Calculated properties

The Sr<sub>Zr</sub>-Vac<sub>O</sub> complex in m-zirconia (charge state 0, at the O site coordinated by 3 Zr at 2.05–2.16 Å) was studied in r2SCAN meta-GGA, where its average Bader charge of 2 O atoms 3.0 Å from the defect center (higher-valued of 2 types at that distance) equals -1.33 e, its Bader partial charge q on one zirconium atom lying 3.0 Å from the defect center equals 2.61 e, its average partial charge from Bader analysis of 3 oxygen atoms 3.3 Å away from the defect center equals -1.36 e, its Bader partial charge q on one zirconium atom lying 3.9 Å from the defect center equals 2.66 e, its Bader partial charge q on one oxygen atom lying 4.0 Å from the defect center equals -1.36 e and its Bader partial charge q on one oxygen atom lying 5.0 Å from the defect center equals -1.34 e.
A surface O atom (bonded to H and 2 Hf; 0.1 Å above the adsorbate-free surface's top heavy atom) beside reacted EtCOOH (split into C3H5O2 (on Hf) and H (on O)) on bare, unpassivated (-111) surface of the monoclinic polymorph of HfO<sub>2</sub> (coverage 0.76 × 10¹⁴ cm⁻²) was studied in r2SCAN on r2SCAN+rVV10 geometries (remark: other products may be lower), where its ground-state Bader charge of O equals -1.32 e and its Q<sub>Bader</sub> of O (final state, incl. core-hole charge) equals -0.79 e.